| Compound | Space group | Case | Theory | Density of states within about 0.2 eV of the Fermi energy [states/eV per atom] | Spin polarization around the Fermi energy [%] | Maximum atom-resolved spin moment [μB] | Energy difference ΔE with respect to the unstrained lattice [meV atom⁻¹] | Mean in-plane normal stress in the tension-positive convention [GPa] |
|---|---|---|---|---|---|---|---|---|
| Fe2CoNi2 | No. 166 | +1.5% biaxial strain in the (0001) plane, other dimensions held | DFT (PBEsol) | 1.113 | -64.37 | 2.454 | 7.186 | 7.221 |